First-principles data

Crystal; Space group; Case; Theory; Remark; Result
gaseous CH2SiH3⁻; -; singlet, anion of: silylmethyl radical; ωB97X-D3(BJ); -; "Si-C distance 1.776 Å; C-H bond length 1.092 Å; shortest Si-H bond length 1.513 Å; longest Si-H bond length 1.541 Å"
ZrO2 with the monoclinic P21/c structure, Mg acceptors on 3.12% of the cation sublattice, O-site vacancies (1.56%) providing charge compensation; -; epitaxially strained to the (111) plane of the polar phase at -1% biaxial strain, in its own lowest-energy orientation, single Zr31MgO63 SQS; r²SCAN+rVV10; the monoclinic phase is strongly distorted; "mean Born effective charge of Mg 2.28 e; mean Born effective charge of Zr 5.30 e; mean Born effective charge of O -2.65 e"
Si–O bond cleavage in Si(OH)3-OSi(OH)3 (a cluster model of SiO2) by F⁻ in aqueous solution; -; associative pathway, 2 additional explicit waters, etchant concentration 1 mol/L; ωB97M-V/SMD//B3LYP-D4; this method missed its lab check; "electronic energy of the reactant complex relative to the separated reactants -93.9 kJ/mol; electronic energy of the first transition state relative to the separated reactants (Si-F forms) -63.1 kJ/mol; electronic energy of the intermediate relative to the separated reactants (adduct) -87.0 kJ/mol; electronic energy of the second transition state relative to the separated reactants (Si-O breaks) -41.5 kJ/mol; electronic energy of the product complex relative to the separated reactants -63.1 kJ/mol"
gas-phase S⁺ formation via e⁻ + TiS → Ti + S⁺ + 2e⁻; -; -; B2GP-PLYP-D3(BJ)//ωB97X-D3(BJ); "not checked against measurements; a ground state's spin is unsure"; thermochemical threshold energy at 0 K 14.77 eV
Os3ScB4; Cmcm; r2SCAN cell and atomic positions, with b > c > a; LAK + Boltzmann transport with a constant mean free path; not checked against measurements; "transverse orbital magnetoresistance Δρ/ρ (averaged over three axes, with field times mean free path at 100 T nm) 0.53 %; transverse orbital magnetoresistance Δρ/ρ (averaged over three axes, with field times mean free path at 1000 T nm) 27 %; longitudinal orbital magnetoresistance Δρ/ρ (averaged over three axes, with field times mean free path at 100 T nm) 0.14 %; longitudinal orbital magnetoresistance Δρ/ρ (averaged over three axes, with field times mean free path at 1000 T nm) 7.1 %"
a-Ga-Zn-O (cation ratio Ga:Zn = 5:1); -; O atom (bonded to 3 Ga at 1.83 to 1.89 Å), quenched structure 1, no defects; LAK on r²SCAN geometries; "such values missed their lab check; a learned potential made the glass"; quadrupole coupling C_Q of ¹⁷O 4.40 MHz
Ti8C5; R-3m; -; RPBE//rev-vdW-DF2; not checked against measurements; formation energy -0.73 eV/atom
Mo(110) surface with a 1/2 ML (2×1) oxygen overlayer in threefold sites; -; "C atom (bonded to 2 F and C, and to Mo of the surface; one of 2 alike) of intact adsorbed hexafluorobutadiene, surface coverage 0.89 nm⁻²"; r²SCAN+rVV10; a bond of the surface opens; "shortest bond length C-F 1.37 Å; longest bond length C-F 1.44 Å; bond length C-C 1.49 Å; bond length C-Mo (to the surface) 2.23 Å; height above the adsorbate-free surface's top heavy atom 1.1 Å"